Calculated properties

TiO2 in the anatase structure, (001) film clamped to the lattice of CaRuO3, space group I41/amd, the ideal anatase cell's axes a ≤ b, single domain at 0 K and fixed strain by LDA (remark: the same calculation in r2SCAN+rVV10 missed its lab check) → mean static relative permittivity 51.5, static out-of-plane permittivity 27.2, static dielectric constant along a 63.7, zero-frequency dielectric constant for E ∥ b 63.7, static εr along c 27.2
reactant-complex minimum on the gas-phase potential energy surface for MoCl5 + SiF(OH)(OSiH3)2 → Mo(OSiF(OSiH3)2)Cl4 + HCl, doublet; second reactant: a molecular model of a silanol beside a fluoride; surface modeled: silica by ωB97X-D3(BJ) → entropy difference ΔS vs. free reactants (298 K, 1 bar) -216.2 J/(mol K), sum of Hirshfeld charges on the atoms of the first reactant -0.03 e, integrated spin density on the atoms of reactant 1 0.98
Ni3Te2 [P21/m, no. 11], structure optimized with r2SCAN, axes chosen so that c > a > b by PBEsol + Boltzmann transport with a constant mean free path (remark: the same calculation in r2SCAN missed its lab check; a component's sign depends on the scattering that is assumed) → orientationally averaged weak-field ordinary Hall coefficient at 295 K 0.719 ×10⁻¹⁰ m³/C
sixfold-coordinated site on ScF3(100), reaction Sc(acac)* + F* + Hacac(g) → Sc(acac)2* + HF(g) at a top Sc atom (originally bonded to 6 F), simulation cell with a 1.62 nm² cross-section parallel to the surface by ωB97M-V//r2SCAN+rVV10 (remark: not checked against measurements; a state may be metastable; crowded by its periodic images) → energy of reaction for ligand uptake -0.01 eV
4H-silicon carbide [P63mc, no. 186], iridium interstitial, charge-state-specific ground-state geometry by r2SCAN (remark: not checked against measurements) → charge-state -1 relaxation volume, Fermi level pinned to the valence band edge 20.6 Å³, trace of the relaxation volume tensor for q = -1, EF at the CBM 20.2 Å³, strain derivative of the defect formation energy, dE_f/dε, for biaxial tension in the (001) plane, q = -1, EF at the VBM -402 meV/%, rate of change of the formation energy with uniaxial-stress tensile strain along [100], q = -1, Fermi energy at the valence band edge, lowest value over orientations -180 meV/%, upper limit over orientations of the formation energy vs. tensile strain slope, uniaxial stress along [100], charge -1, Fermi energy at the valence band edge -122 meV/%
copper [Fm-3m, no. 225], Al_Cu–S_Cu defect pair, supercell with 108 lattice sites by RPBE on rescaled r2SCAN geometries (remark: the same calculation in r2SCAN missed its lab check on indium's pairs in Cu and Ag) → binding energy (most stable structure identified, positive for attraction and negative for repulsion) 0.025 eV
bare TiO2(101) (anatase), reaction MoO2Cl2 → MoO2Cl* + Cl* (dissociative adsorption), cell cross-section 1.16 nm² parallel to the surface by HSE06-D3(BJ)//r2SCAN+rVV10 (remark: r2SCAN+rVV10 missed its lab check on barriers; a lower path may exist) → energy barrier measured from the adsorbed state 0.32 eV, transition-state energy relative to the separated reactants -1.40 eV, energy barrier of the reverse step 0.56 eV, max(Ej − Ei) over all states i and later states j of the reaction path 0.32 eV
sinoite (disilicon dinitride oxide), hafnium at the silicon position by r2SCAN with HSE06 band edges (remark: spin-orbit coupling matters here, and is left out; less sure for a partly filled d or f shell; the host's gap may be too narrow) → charge-state transition level (-2/0) referenced to the VBM 5.47 eV, charge-state transition level (-2/0) under the CBM 1.15 eV
wurtzite GaN [P63mc], O on N's site next to interstitial F, in its lowest form at each charge by r2SCAN (remark: not checked against measurements) → minimum principal component of the elastic dipole tensor for q = 0 (positive = expansive) 8.2 eV, intermediate eigenvalue of the elastic dipole tensor in charge state 0 (positive for lattice expansion) 8.3 eV, largest eigenvalue of the defect force-dipole tensor at charge 0 (positive when the defect expands the lattice) 15.1 eV
Ru substituting for one Si atom at a depth of 5.3 Å in Si-terminated ZrSi2(021), axes c < a < b, Ru relaxes off the site by rev-vdW-DF2 (remark: this method missed its lab check on pure metals) → Ru_Si defect formation energy with chemical potentials from solid Ru and solid Si 1.22 eV
isolated Mo atom on a suspended pristine 1H-MoSe2 monolayer by HSE06+rVV10 on r2SCAN+rVV10 geometries (remark: the same calculation in r2SCAN+rVV10 missed its lab check; a lower state that displaces an atom of the sheet isn't counted) → binding strength at the deepest site, measured from the isolated atom (positive if bound) 2.09 eV
c-silicon, complex formed by the hydrogen interstitial and a substitutional platinum impurity, total magnetic moment 1 μB for q = 0 and 0 μB for q = -1 by DD-r2SCAN (remark: the spin is unsure) → charge-state transition level (-1/0) referenced to the VBM 0.71 eV, charge-state transition level (-1/0) under the CBM 0.44 eV
SiH4 adsorbed on bare W-terminated WC(0001), coverage 1.14 per nm², reacted: split into SiH3 (on W) and H (on W), 1 Si-H bond opened by RPBE (remark: the same calculation in r2SCAN+rVV10 missed its lab check; other products may be lower) → reactive chemisorption energy, gas-phase reference (negative = exothermic) -2.70 eV
two-atom system of uncharged Be and Br in free space, lowest-energy electronic solution found by scalar-relativistic r2SCAN → HOMO eigenvalue at an interatomic distance of 0.35 Å -2.71 eV, HOMO eigenvalue at an interatomic distance of 0.4 Å -2.40 eV, HOMO eigenvalue at an interatomic distance of 0.45 Å -2.30 eV, HOMO eigenvalue at an interatomic distance of 0.5 Å -2.28 eV, HOMO eigenvalue at an interatomic distance of 0.6 Å -2.31 eV, HOMO eigenvalue at an interatomic distance of 0.7 Å -2.51 eV
S adsorbed on clean Mo(110), coverage 3.6 nm⁻², removal of one surface atom as Mo(g), simulation cell with a 0.84 nm² cross-section parallel to the surface by rev-vdW-DF2//r2SCAN+rVV10 (remark: not checked against measurements; an upper bound) → removal energy at the easiest site found, with any ligands taken from the surface 7.93 eV
a-In–Ga–Zn–O with cation ratio In:Ga:Zn = 1:3:6, Ga atom (bonded to 4 O; 3.93 Å from the defect) at an O vacancy (charge 0; the missing O was bonded to 2 In, 1 Ga and 1 Zn; nearest metals Zn at 1.8 Å, In at 1.8 Å, Ga at 2.3 Å, In at 2.6 Å and Zn at 3.3 Å) by r2SCAN (remark: such values missed their lab check; a learned potential made the glass; it may ionize in a larger cell) → ⁷¹Ga quadrupolar coupling constant C_Q 18.1 MHz, asymmetry ηQ of the quadrupole coupling tensor 0.29
reactant complex of the gas-phase reaction HfCp2Cl2 + Si(OH)3(Si(OH)3) → Hf(Si(OH)3)Cp2Cl + SiCl(OH)3, singlet; second reactant: a molecular model of an oxygen vacancy, which is an Si-Si bond; surface modeled: silica by r2SCAN-D4//ωB97X-D3(BJ) (remark: not checked against measurements) → H(298 K) − ΣH(free reactants, 298 K) -37.6 kJ mol⁻¹
monoclinic P21/c HfO2 with 6.25% cation-site Er doping and 1.56% of O sites vacant for charge compensation, on a (001) polar-phase template at +2% epitaxial strain, in its own energetically favored orientation, one Hf30Er2O63 quasirandom configuration by r2SCAN+rVV10 → effective CN of Er 6.8, average bond distance of Er to its bonded neighbors 2.256 angstrom, effective CN of Hf 6.6, average bond distance of Hf to its bonded neighbors 2.121 angstrom, effective CN of O 3.4, average bond distance of O to its bonded neighbors 2.128 angstrom
gaseous GeH2(OH)2, name: dihydroxygermane by ωB97X-D3(BJ) → germanium–hydrogen distance (centre to ligand) 1.530 angstrom, germanium–oxygen distance (centre to ligand) 1.777 angstrom, H-Ge-H bond angle 116 deg, narrowest H–Ge–O angle 104 deg, max. bond angle H-Ge-O 112 deg, O-Ge-O bond angle 110 deg
wz-AlN:Zn,Hf with 16.7% Zn and 16.7% Hf as percentages of all cation sites, (0001) growth plane, -1% biaxial strain, one quasi-random Al32Zn8Hf8N48 simulation cell, free of domain walls by LDA (remark: not checked against measurements) → e33 2.04 C/m2, e31 -0.74 C/m2, e15 -0.41 C/m2, e31,f -1.71 C/m2
the gas-phase ion-pair formation e⁻ + AlH2Ph → AlHPh⁺ + H⁻ + e⁻ by r2SCAN-D4//ωB97X-D3(BJ) (remark: not checked against measurements) → 0 K thermochemical threshold energy 9.36 eV
bcc Mo(110) / 3.1 O atoms per nm² / hcp Ru(0001) junction, bottom layer named first, 14:15 surface-cell coincidence, residual strain ≤ 1.4%, close-packed rows at 11° to those of the preceding crystal by RPBE (remark: the same calculation in r2SCAN missed its lab check; an idealized interface) → work of separation at the weakest cut 3.15 J m⁻²
polar orthorhombic (Pca21) HfO2 with Sr on 3.12% of the cation sites and compensating vacancies on 1.56% of the O sites, clamped to the polar phase's (111) plane at +1% biaxial strain, in its own lowest orientation, one quasi-random Hf31SrO63 cell by PBEsol (remark: not checked against measurements) → calculated bandgap energy (counting any defect levels) 3.7 eV
N monomer on Co(0001) by r2SCAN+rVV10 (remark: this method missed its lab check on barriers) → lowest hopping diffusion barrier 0.265 eV